First-principles data

non-crystalline H$_{0.5}$B$_{0.18}$N$_{0.18}$Si$_{0.14}$ (1.969 g/cm3) was studied in r2SCAN+rVV10 (remark: a learned potential made the glass), where its Young's modulus equals 87.2 GPa, its mean bond distance equals 1.658 Å, its formation energy equals -0.303 eV/atom and its pressure (−Tr(σ)/3) equals 8.9 GPa.
Within r2SCAN+rVV10, non-crystalline B$_{58}$O$_{7}$Si$_{35}$ (2.482 g/cm3) (remark: a learned potential made the glass) is found to have a Young's modulus of 192 GPa, a CN_avg of 4.80, a mean bond distance of 1.935 Å, a formation energy of 0.0236 eV/atom and a pressure (−Tr(σ)/3) of -0.27 GPa.
non-crystalline B$_{5}$C$_{90}$N$_{5}$ (3.338 g/cm3) was studied in r2SCAN+rVV10 (remark: a learned potential made the glass), where its Young's modulus equals 840 GPa, its CN_avg equals 3.86, its mean bond distance equals 1.530 Å, its formation energy equals 0.556 eV/atom and its pressure (−Tr(σ)/3) equals 16 GPa.
non-crystalline Si–C–N (40 at.% Si, 10 at.% C and 50 at.% N, 3.084 g/cm3) was studied in r2SCAN+rVV10 (remark: a learned potential made the glass), where its Young's modulus equals 280 GPa, its CN_avg equals 3.47, its mean bond distance equals 1.740 Å, its formation energy equals -0.792 eV/atom and its pressure (−Tr(σ)/3) equals -0.44 GPa.